Compound	System	Method	Remark	ΔE_B(Al 2p3/2) relative to the substrate line [eV]	Initial-state term of ΔE_B(Al 2p3/2) relative to the substrate line [eV]	Core-hole screening contribution to the Al 2p3/2 BE shift relative to the substrate signal [eV]
amorphous Al2O3 with 7.2 OH per nm²	surface Al atom (bonded to 5 O, and to N of the adsorbate; 1.9 Å below the adsorbate-free surface's top heavy atom) beside intact adsorbed BuNH2, coverage 0.90 per nm²	r2SCAN ΔSCF on r2SCAN+rVV10 geometries	one small patch, and a learned potential made the glass; the surface is metastable, as it has a lower form	0.58	0.49	0.09